First-principles data

[RPBE ΔSCF on r2SCAN+rVV10 geometries] bare RuAl(110), Si atom (in Cl2Si; bonded to 2 Cl, and to 2 Ru of the surface) of reacted SiHCl3 (split into Cl2Si (on Ru), H (on Ru) and Cl (on Al and Ru)), coverage 1.00 per nm² (remark: not checked against measurements; other products may be lower): Si 2p3/2 core-level shift relative to Si bonded to H and 3 Cl in gas-phase SiHCl₃, with the work function of the adsorbate-free surface added = -4.48 eV
[r2SCAN+rVV10] SiH₂Cl₂ adsorbed on monolayer MoS₂ (freestanding), undissociated, 0.72 molecules/nm²: adsorption-induced deformation energy of the surface = 0.00 eV, adsorbate distortion energy = 0.00 eV, interaction energy (E_int) of the distorted fragments, adsorbate and surface = -0.32 eV, non-local van der Waals contribution to the adsorption energy = -0.24 eV, change in zero-point vibrational energy on adsorption = 0.01 eV, highest harmonic vibrational frequency of the adsorbate = 2274 cm⁻¹
[rev-vdW-DF2//r2SCAN+rVV10] initially bare Al(100), after adsorbing 25.1 F per nm², 1.27 nm² cell (remark: a rebuilt layer, which a real surface needn't reach; r2SCAN+rVV10 missed its lab check on level shifts): vacuum level relative to the Fermi level = 4.69 eV, work function change upon surface modification = 0.25 eV
[rev-vdW-DF2//PBE0-D3(BJ)] the gas-phase reaction Rh(C2H4)2Cp → Rh(C2H4)2 + Cp (remark: not checked against measurements): heat of reaction, ΔH, at 298 K = 345.5 kJ mol⁻¹
[RPBE + dilute-defect thermodynamics] Mo₅Si₃ in I4/mcm, 0.2 atomic percent excess silicon (remark: the same calculation in r2SCAN missed its lab check on diffusion in compounds): effective diffusion activation energy, Mo vacancy mechanism, c direction, 300 °C, including vacancy formation and migration = 2.36 eV, effective diffusion activation energy, Si vacancy mechanism, c direction, 300 °C, including vacancy formation and migration = 3.16 eV, total effective activation energy Q_c for diffusion parallel to the c axis by the Mo antisite/vacancy defect pair at 300 °C, sum of formation and migration terms = 8.31 eV, total effective activation energy Q_c for diffusion parallel to the c axis by the Si antisite/vacancy defect pair at 300 °C, sum of formation and migration terms = 2.91 eV, effective diffusion activation energy, interstitial Mo, c direction, 300 °C, including formation and migration contributions = 7.14 eV, effective diffusion activation energy, interstitial Si, c direction, 300 °C, including formation and migration contributions = 3.87 eV
[r2SCAN ΔSCF on r2SCAN+rVV10 geometries] amorphous SiO₂ with a surface OH density of 4.1 nm⁻², C atom (in a molecule with no bond to the surface; bonded to 3 H and C) of intact adsorbed Si(nPr)Cl3, surface coverage 0.69 nm⁻² (remark: not checked against measurements; one small patch, and a learned potential made the glass; the surface is metastable, as it has a lower form): core-level C 1s binding-energy shift (relative to C bonded to 3 H and C in gaseous Si(nPr)Cl3) = -1.30 eV, initial-state part of the C 1s shift (relative to C bonded to 3 H and C in gaseous Si(nPr)Cl3) = -0.31 eV, final-state (screening) part of the C 1s shift (relative to C bonded to 3 H and C in gaseous Si(nPr)Cl3) = -0.99 eV
[r²SCAN] amorphous InGaZnO_x (In/Ga/Zn molar ratio 2/1/2), O atom (bonded to 3 In and 1 Ga; 2.56 Å from the defect) at an O vacancy holding one H (charge +1; as H on metal; the missing O was bonded to 3 In and 1 Ga; nearest metals Ga at 1.9 Å, In at 2.2 Å, In at 2.4 Å, In at 2.5 Å and Ga at 3.4 Å) (remark: such values missed their lab check; a learned potential made the glass): ¹⁷O QCC (C_Q) = -1.97 MHz, asymmetry parameter η of the electric field gradient tensor = 0.47
[r²SCAN] AlN, Oᵢ defect, charge -2, C3v symmetry, further mode above the host's phonon bands: the highest of 3, largest on an N with 4 Al as neighbours: harmonic frequency ω = 953 cm⁻¹